{"formula": "amorphous InGaZnO4 of low density (5.24 g/cm³)", "case": "O atom (bonded to 1 Ga and 3 Zn; 3.52 Å from the defect) at an O vacancy holding one H (charge -1; as H on metal; the missing O was bonded to 1 In and 2 Zn; nearest metals In at 1.7 Å, Zn at 1.8 Å, Zn at 1.9 Å, Zn at 2.5 Å and Zn at 3.2 Å)", "xc": "r²SCAN", "remark": "not checked against measurements; a learned potential made the glass; metals trap two of the electrons, and in HSE06 such forms are almost never as stable as charge +1; without the cell's charged background, about 0.2 eV higher per unit of positive charge; with the core hole its sign may differ", "initial-state O 1s binding-energy shift (relative to its element's mean in the defect-free film) [eV]": -0.18, "initial-state O 1s binding-energy shift (relative to the same atom without the defect) [eV]": -0.10}